Calculated properties

| formula | case | theory | remark | result |
|---|---|---|---|---|
| a-SiOC (9 at.% C, H-free, Si42C10O64 supercell) | one H2O molecule, at the saddle point of the bottleneck found in one amorphous cell, encircled by 7 Si, 2 C and 5 O atoms, centered 1.54 Å from the closest unperturbed network atom, H and O making the closest contact at 1.69 Å | r²SCAN+rVV10 | the glass is a bond-switching model; for the intact gas, which may also react with the glass | 7th highest harmonic eigenfrequency of the guest with the glass immobilised 390 cm-1; 8th highest harmonic eigenfrequency of the guest with the glass immobilised 300 cm-1 |
| bare TiN(100) against amorphous SiO2 terminated by 4.1 OH per nm² | initial uptake of tricarbonyl(trimethylenemethane)ruthenium after the inhibitor hexanethiol (100 Pa; a layer with a one-molecule gap in each cell wherever it stays), at 10 Pa precursor | transition-state theory on optB88-vdW//r²SCAN+rVV10 (no better than guessing on published processes) | r2SCAN+rVV10 missed its lab check on sticking probabilities; first steps on ideal surfaces, not a film's selectivity; one patch of a glass that a learned potential made; the limits are for a further step that takes 1 s or no time; the reference surface relaxed to a lower form; the slab has a lower form; this approach missed its lab check on selectivity; uptake on TiN(100) is rough | lower end of the estimated range of log10 of the TiN(100) versus SiO2 uptake-rate ratio at 150 °C -29.8; lower end of the estimated range of log10 of the TiN(100) versus SiO2 uptake-rate ratio at 250 °C -24.4; lower end of the estimated range of log10 of the TiN(100) versus SiO2 uptake-rate ratio at 350 °C -20.6; upper estimate of the log10 relative uptake rate, TiN (100) versus SiO2, at 150 °C -22.1; upper estimate of the log10 relative uptake rate, TiN (100) versus SiO2, at 250 °C -15.9; upper estimate of the log10 relative uptake rate, TiN (100) versus SiO2, at 350 °C -11.4 |
| fluorinated α-Al2O3(0001) with 15.3 F/nm² | reaction Al* + 3 F* + 2 Si(CH3)3(OCH3)(g) → Al vacancy + AlF(OCH3)2(g) + 2 SiF(CH3)3(g) at a top Al atom (originally bonded to 3 O and 3 F), 1.37 nm² surface cell | ωB97M-V//r²SCAN+rVV10 | r2SCAN+rVV10 missed its lab check on which materials etch | overall reaction energy per atom removed 4.60 eV |
| fivefold site of ScF3(100) | reaction Sc(TMEDA)* + 3 F* → Sc vacancy + ScF3(TMEDA)(g) (TMEDA = tetramethylethylenediamine) at a top Sc atom (originally bonded to 5 F), 1.62 nm² surface cell | RPBE//r²SCAN+rVV10 | not checked against measurements; the vacancy's form may be peculiar to r2SCAN+rVV10 | E_des(etch product) 3.14 eV |
| reaction Mo((CH3)3CNH)((CH3)3CN)(NH2)* → Mo((CH3)3CNH)((CH3)3CN)(NH)* + H* on Mo/N-terminated β-Mo2N(001) | - | rev-vdW-DF2 | - | breaking N-H bond distance at the TS 1.41 Å; magnitude of the imaginary frequency at the transition state in the rigid-slab approximation 1295 cm-1; total net Bader charge of the adsorbed species in the TS geometry -0.93 e; ZPE difference between transition state and initial state -0.25 eV |
| fluorinated monoclinic ZrO2(-111), with 18.0 F per nm² | etch step *ZrF4 + *O + HF(g) + HF(g) → *ZrF4-F + *O-H + HF(g) (HF splitting its H-F bond over ZrF4 and O, with a second HF as the proton's relay), at a site with one Zr that starts bonded to O at 1.97, O at 1.99, O at 2.24, F at 2.02, F at 2.07, F at 2.16 and F at 2.36 Å, 1.33 nm² cell | r²SCAN+rVV10 | the surface is metastable, as it has a lower form | zero-point vibrational energy (ZPVE) correction to the barrier height from the adsorbed state -0.07 eV; ΔE_ZPE of the transition state vs. separated reactants 0.09 eV; ZPE correction to the coadsorption energy of both molecules before reaction 0.15 eV; ZPVE term in ΔEr (sep. reactants → sep. products) 0.11 eV |
| single gas-phase pair of neutral He and Y atoms | lowest state found, E(AB) − E(A) − E(B) | scalar-relativistic CCSD(T) | not checked against measurements | interaction energy at a separation of 3.5 Å 0.055 eV |
| formation of SiH(NH2)(SiH3)2 and H2 from NH3 and SiH2(SiH3)2 in aqueous solution | undissociated solutes at 1 mol L⁻¹ in pure water, no explicit solvent molecules | ωB97M-V/SMD//B3LYP-D4 | checked against only a few measurements | reaction Gibbs energy ΔrG at 25 °C -5.5 kJ/mol; ΔE_elec of reaction -1.7 kJ/mol |
| single gas-phase pair of neutral C and Co atoms | lowest state found, head-on (180° c.m. scattering), c.m. energies | scalar-relativistic PBE0 | not checked against measurements | turning-point distance for a collision energy of 1 eV 1.187 Å; turning-point distance for a collision energy of 3 eV 1.135 Å; turning-point distance for a collision energy of 10 eV 1.022 Å; turning-point distance for a collision energy of 30 eV 0.870 Å; turning-point distance for a collision energy of 100 eV 0.686 Å; turning-point distance for a collision energy of 300 eV 0.521 Å |
| the reaction AlHBr* → AlBr* + H* on Al-terminated Al3Ta(110) | - | r²SCAN+rVV10//rev-vdW-DF2 | this method puts whole depositions too far uphill; the surface itself rearranges | surface reaction energy ΔE, each adsorbate in its own cell 0.75 eV |
| polar orthorhombic (Pca21) ZrO2 with Zn on 3.12% of the cation sites and compensating vacancies on 1.56% of the O sites | single-domain (111) epitaxial film at -2% in-plane biaxial strain, single Zr31ZnO63 SQS, 1 ∥ long axis, 3 ∥ polarization defined relative to the fluorite phase | LDA | not checked against measurements | second-order elastic constant C44 81 GPa; second-order elastic constant C55 89 GPa; second-order elastic constant C66 124 GPa |
| BMe3 adsorbed on bare anatase TiO2(101) | molecular adsorption, coverage 0.86 nm⁻² | rev-vdW-DF2//r²SCAN+rVV10 | not checked against measurements | adsorption energy, negative when adsorption is favourable -0.48 eV |
| V_O near the a-Al2O3/a-InGaZnO4 interface | 2.4 Å into the amorphous InGaZnO4 from interface 1, total charge +1, reaction: H in the O vacancy → the vacancy + H on a nearby anion | HISS + transition-state theory with a kT/h prefactor | one path at one site in one model; the reactants have a lower arrangement; not checked against measurements | order of magnitude, log10(k/s⁻¹), of the forward rate with zero-point vibrational energy correction at 125 °C -5.5; order of magnitude, log10(k/s⁻¹), of the forward rate with zero-point vibrational energy correction at 400 °C 2.3 |
| interstitial H near Si3N4-covered polar faces of Al0.25Ga0.75N | 1.7 Å into the amorphous Si3N4 from interface 1, the metal face, (0001), of Al0.25Ga0.75N against Si3N4, bonded to 1 N at charge +1, bonded to 1 Ga at charge -1 | HSE06 | one site in one model; the defect moves or rebonds away from this site; the H stays a proton, with its electrons on the stack's own atoms; this method missed its lab check | effective correlation energy U for defect charge q = 0 -0.82 eV |
| breaking of the Si-O bond in a cluster model of SiO2, Si(OH)3-OSi(OH)3, on reaction with HF2⁻ in the aqueous phase | 1 M etchant, 3 more waters treated explicitly, associative channel, distinct from the lowest-lying path found | r²SCAN-D4/SMD//B3LYP-D4 | this method missed its lab check | Gibbs energy of activation at 25 °C taken as the largest increase from the reactants or any preceding minimum 45.5 kJ/mol |
| amorphous InGaZnO4 with a low mass density of 5.53 g cm⁻³ | O atom (bonded to 1 In, 2 Ga and 1 Zn at 1.89 to 2.21 Å), pristine structure from quench run 1 | r2SCAN | such values missed their lab check; a learned potential made the glass | nuclear quadrupole coupling constant C_Q of ¹⁷O 2.15 MHz; quadrupolar asymmetry 0.35 |